DFT results

- hexagonal VZrN2 (P-6m2): SevenNet-0 (machine-learned potential) shear modulus (Hill average) 90.93 GPa, Young's modulus (Hill average) 245.3 GPa, elastic constant C11 385.4 GPa, elastic constant C12 198.8 GPa, elastic constant C13 189.3 GPa, elastic constant C33 529.1 GPa
- cubic rubidium fluoride (F-43m): MACE-MPA-0 (machine-learned potential) shear modulus (Hill average) 2.08 GPa, Young's modulus (Hill average) 6.01 GPa, energy relative to the rocksalt structure 93.50 meV/atom, Poisson's ratio (Hill average) 0.445; vs experimental value: RbF (NaCl structure, Fm-3m): Young's modulus = 33.35 GPa (polycrystal, 298 K, Voigt-Reuss-Hill average of single-crystal constants, from single-crystal elastic constants); RbF (rock salt, Fm-3m): shear modulus = 12.84 GPa (295 K, Hill average of single-crystal constants, ultrasonic pulse), Poisson's ratio = 0.303 (single crystal, 300 K, Hill average from single-crystal constants, ultrasonic pulse)
- rhombohedral ordered Sc0.2Ga0.4Al0.4N (R3m): SevenNet-l3i5 (machine-learned potential) shear modulus (Hill average) 66.61 GPa, Young's modulus (Hill average) 177.1 GPa, elastic constant C11 310.5 GPa, elastic constant C12 118.4 GPa, elastic constant C13 86.93 GPa, elastic constant C33 349.3 GPa
- TiVW2N2 (C2221): PET-OMat-S (machine-learned potential) shear modulus (Hill average) 76.93 GPa, Young's modulus (Hill average) 205.9 GPa, highest zone-centre vibration of the computed cell 699.2 cm⁻¹, energy relative to the Imm2 order -0.944 meV/atom, Poisson's ratio (Hill average) 0.338, longitudinal speed of sound in a polycrystal 5.229 km/s
- cubic Y4PTe3 (Pm-3m): optB88-vdW shear modulus (Hill average) 33.95 GPa, Young's modulus (Hill average) 87.72 GPa, elastic constant C11 176.9 GPa, elastic constant C12 16.87 GPa, elastic constant C44 17.47 GPa
- tetragonal GaLaBaO4 (I4mm): MACE-MPA-0+D3(BJ) (machine-learned potential) shear modulus (Hill average) 58.85 GPa, Young's modulus (Hill average) 153.7 GPa, elastic constant C11 203.2 GPa, elastic constant C12 88.28 GPa, elastic constant C13 98.25 GPa, elastic constant C33 211.5 GPa
- orthorhombic TaPb2ScO6 (Amm2): SevenNet-l3i5 (machine-learned potential) shear modulus (Hill average) 41.33 GPa, Young's modulus (Hill average) 109.0 GPa, Poisson's ratio (Hill average) 0.319, longitudinal speed of sound in a polycrystal 4.252 km/s, transverse speed of sound in a polycrystal 2.193 km/s, elastic Debye temperature 301.7 K
- hexagonal ordered InSe0.5S0.5 (P-6m2): PET-MAD-S 1.6+D3(BJ) (machine-learned potential) shear modulus (Hill average) 16.02 GPa, Young's modulus (Hill average) 40.95 GPa, elastic constant C11 73.90 GPa, elastic constant C12 27.30 GPa, elastic constant C13 13.45 GPa, elastic constant C33 39.28 GPa
- Al3P2Sb (P3m1): PET-OMAD-S+D3(BJ) (machine-learned potential) shear modulus (Hill average) 32.81 GPa, Young's modulus (Hill average) 85.61 GPa, elastic constant C11 117.5 GPa, elastic constant C12 54.08 GPa, elastic constant C13 41.97 GPa, elastic constant C33 146.5 GPa
- orthorhombic Al2TaTi (Cmmm): MACE-MPA-0 (machine-learned potential) shear modulus (Hill average) 66.74 GPa, Young's modulus (Hill average) 175.4 GPa, Poisson's ratio (Hill average) 0.314, longitudinal speed of sound in a polycrystal 5.849 km/s, transverse speed of sound in a polycrystal 3.047 km/s, elastic Debye temperature 400.1 K
- tetragonal AlIn6As7 (I-4m2): PET-OMAD-S (machine-learned potential) shear modulus (Hill average) 26.18 GPa, Young's modulus (Hill average) 67.83 GPa, elastic constant C11 97.37 GPa, elastic constant C12 25.08 GPa, elastic constant C13 43.82 GPa, elastic constant C33 76.57 GPa
- B2 ScAl (Pm-3m): PET-OMAD-S (machine-learned potential) shear modulus (Hill average) 43.71 GPa, Young's modulus (Hill average) 109.7 GPa, elastic constant C11 92.82 GPa, elastic constant C12 65.12 GPa, elastic constant C44 89.63 GPa, Poisson's ratio (Hill average) 0.254